| crystal | space group | method | remark | result |
|---|---|---|---|---|
| LiNdGeO4 | Pbcn | HSE06 | 4f moments left out | net magnetic moment μ 0.00 μB per atom |
| Bi$_{2}$GaO$_{4}$Br | P4/nbm | HSE06 | - | theoretical VBM–CBM gap 2.83 eV |
| NaScSe$_{2}$ | Pmmn | r2SCAN | - | mass per unit volume 4.08 g/cm^3; cohesive energy (E$_{coh}$) 4.34 eV per atom |
| Zr5Sn3Ge | P63/mcm | r2SCAN | - | cell volume per atom 21.5 Å³/atom |